First-principles data

Si(100)-(2×1), with one H on each dimer atom, then modified (H replaced by Cl: 3.4 per nm²), recoil ejection of SiCl from the surface, kick along the outward normal to the group SiCl as a whole, which has 3 Si-Si bonds to the surface and whose Si lies 1.96 Å below the highest atom, 1.18 nm² cell at 0 K, one trajectory after a recoil of 10.13 eV by r2SCAN molecular dynamics → restoring force on the SiCl group at t = 111.6 fs 0.65 eV/Å, restoring force on the SiCl group at t = 140.2 fs 0.29 eV/Å